Calculations on Si at the Σ11 (332)[1-10] symmetric tilt grain boundary in bcc Mo (optimal segregation site, A = 0.93 nm² per solute atom) with DFT (r2SCAN) yield a distance from the Si solute to the nearest Mo atom of 2.50 Å, a Bader charge of the Si solute of -0.65 e and an atomic volume of the Si solute (Voronoi) of 15.0 Å³.